Crystal; Symmetry; Case; Functional; Remark; Result
Al3 Pd2; P-3m1, No. 164; isolated [0001] wire in vacuum, 0.63 nm in diameter,, 10-atom Al6Pd4 repeat unit; RPBE on rescaled r2SCAN geometries; not checked against measurements; "E − E_bulk per atom at 0 K 0.855 eV per atom; energy relative to bulk, normalised to the nominal surface area (T = 0 K) 1.31 J m⁻²"
Cu3Al; Pmmn; free-standing 1.34 nm thick (001) film, with the a axis shorter than b, 12 atomic layers, both faces Al/Cu-terminated and cut 0.77 Å above the next Cu layer; r2SCAN; not checked against measurements; "E − E_bulk per atom at 0 K 0.161 eV per atom; energy relative to bulk, normalised to the nominal surface area (T = 0 K) 1.44 J m⁻²"
Al3 Zr1; I4/mmm, No. 139; isolated [110] wire in vacuum, 0.79 nm in diameter,, D0₂₃ structure, 16 atoms per repeat unit, composition Al12Zr4; PBEsol on rescaled r2SCAN geometries; "not checked against measurements; run without spin, though it may be magnetic"; "E − E_bulk per atom at 0 K 0.973 eV per atom; energy relative to bulk, normalised to the nominal surface area (T = 0 K) 1.79 J m⁻²"
N1 W2; I41/amd, No. 141; unsupported 0.38-nm-thick nanosheet with (101) faces, made, thickness 6 atomic layers, W outermost on both faces, cuts 0.94 Å above the N/W layer beneath; RPBE on rescaled r2SCAN geometries; not checked against measurements; "E − E_bulk per atom at 0 K 1.159 eV per atom; energy relative to bulk, normalised to the nominal surface area (T = 0 K) 2.85 J m⁻²"
Al1 Nb3; Pm-3n, No. 223; unsupported 1.76-nm-thick nanosheet with (100) faces, made, 13 atomic planes, Al/Nb termination top and bottom; PBEsol on rescaled r2SCAN geometries; not checked against measurements; "formation energy per atom relative to the bulk compound at 0 K (chemical potential of excess atoms taken from aluminum metal) 0.254 eV per atom; surface energy per nominal area at 0 K (excess atoms referenced to Al metal) 2.07 J m⁻²"
Ir; Fm-3m, No. 225; unsupported 5.01-nm-thick nanosheet with (100) faces, made, 26-layer slab; RPBE on rescaled r2SCAN geometries; not checked against measurements; "E − E_bulk per atom at 0 K 0.095 eV per atom; energy relative to bulk, normalised to the nominal surface area (T = 0 K) 2.62 J m⁻²"
Al3 Ir1; P63/mmc, No. 194; unsupported 3.1-nm-thick nanosheet with (0001) faces, made, 24-layer slab, Al-terminated on both sides, surface layer 1.32 Å above the next Al/Ir layer before relaxation; PBEsol on rescaled r2SCAN geometries; not checked against measurements; "E − E_bulk per atom at 0 K 0.098 eV per atom; energy relative to bulk, normalised to the nominal surface area (T = 0 K) 1.58 J m⁻²"
Al3 Os2; I4/mmm, No. 139; isolated [110] wire in vacuum, 0.77 nm in diameter,, 15-atom Al9Os6 repeat unit; r2SCAN; "not checked against measurements; magnetic here, unlike the bulk, perhaps spuriously"; "E − E_bulk per atom at 0 K 1.099 eV per atom; energy relative to bulk, normalised to the nominal surface area (T = 0 K) 2.48 J m⁻²"
Al3 Cu2; P-3m1, No. 164; unsupported 1-nm-thick nanosheet with (0001) faces, made, 10-atomic-layer slab, Al-terminated on both sides, unrelaxed spacing of 0.95 Å to the subsurface Cu layer; r2SCAN; not checked against measurements; "E − E_bulk per atom at 0 K 0.252 eV per atom; energy relative to bulk, normalised to the nominal surface area (T = 0 K) 1.39 J m⁻²"